Computed values

Compound & Symmetry & Functional & Result \\
\hline
Nb7BaO9 & P4/mmm & r²SCAN & mean imaginary part of the interband dielectric function from 800 to 2500 nm 18 \\
Pb2AgLiF6 & R-3 & r²SCAN & mean Bader charge on lithium atoms 0.92 e; mean Bader charge on silver atoms 0.75 e; mean Bader charge on lead atoms 1.57 e; mean Bader charge on fluorine atoms -0.80 e \\